DFT results

WC run on Ba2Ga4InMgZn2 (C222) finished: formation energy = -0.40 eV/atom
vdW-DF-cx run on Hf2NiV3 (R-3m) finished: formation energy = -0.18 eV/atom
DFT-PBEsol run on Ba3S2Te (P-3m1) finished: formation energy = -2.01 eV/atom
DFT (LDA) run on CsAcO2 (P63/mmc) finished: formation energy = -2.80 eV/atom
optPBE-vdW run on BLi2O4Sc (I-4) finished: formation energy = -2.76 eV/atom
RPA@r2SCAN run on GaN4Sc3 (C2/m) finished: formation energy = -1.57 eV/atom
r2SCAN+rVV10 run on TiCuPt (P63/mmc) (remark: doubtful: it includes the strain energy of another functional's geometry) finished: formation energy = -0.61 eV/atom
DFT-HSE06 run on Ga2N2V5Zr (Amm2) finished: formation energy = -0.77 eV/atom
DFT-r2SCAN run on N3TaV5 (Cm) finished: formation energy = -1.05 eV/atom
DFT-PBEsol run on PbGe3O8 (R-3) finished: formation energy = -1.39 eV/atom
N12 run on AlIrPtTa (R3m) (remark: doubtful: it relaxed to a cell whose proportions differ from the given one's by over 8%) finished: formation energy = -0.60 eV/atom
DFT-HSE06 run on CoMn2Ni3 (P3m1) (remark: doubtful) finished: formation energy = 0.08 eV/atom
DFT-r2SCAN run on Nb2WB6 (R-3m) finished: formation energy = -0.52 eV/atom
r2SCAN+D3(BJ) run on Br6CaRbSb (P312) (remark: doubtful: it includes the strain energy of another functional's geometry) finished: formation energy = -1.71 eV/atom
DFT-HSE06 run on IrLiSe2 (R-3m) finished: formation energy = -0.74 eV/atom
OFR2 run on AuGa3Sr (I4mm) finished: formation energy = -0.56 eV/atom
DFT-PBEsol run on In5Zn (C2/m) finished: formation energy = 0.07 eV/atom
DFT-r2SCAN run on Cd4SSe3Te2Zn2 (C2) finished: formation energy = -0.70 eV/atom
RPA@r2SCAN run on LiScTe2 (P-3m1) finished: formation energy = -1.38 eV/atom
rev-vdW-DF2 run on Br5ClCs2Sn2 (Pmc21) finished: formation energy = -1.57 eV/atom
PET-OMat-S (machine-learned potential) run on C5HfSi4 (Cm) finished: formation energy = 0.53 eV/atom
DFT-PBEsol run on C4HfMoSi2 (P3m1) finished: formation energy = 0.09 eV/atom
BEEF-vdW run on TiTaAlC (P63mc) finished: formation energy = -0.68 eV/atom
DFT-PBEsol run on Cs2H4Sr (I4/mmm) finished: formation energy = -0.34 eV/atom